HSE06 hybrid DFT predicts that As on Mo's site in 2H-MoSe2 (P63/mmc) (remark: this charge state isn't settled) has a nearest-neighbour As–Se distance, charge state -2 of 2.52 Å and an arsenic displacement from the lattice site in the -2 charge state of 0.53 Å.

r2SCAN+rVV10 gives an As(i) center in wurtzite CdSe (P6_3mc, No. 186) (remark: this charge state isn't settled) a nearest-neighbour As–Se distance, charge state +3 of 2.50 Å, a nearest-neighbour As–Cd distance, charge state +1 of 2.46 Å, a nearest-neighbour As–Se distance, charge state 0 of 2.41 Å and a nearest-neighbour As–Se distance, charge state -1 of 2.39 Å.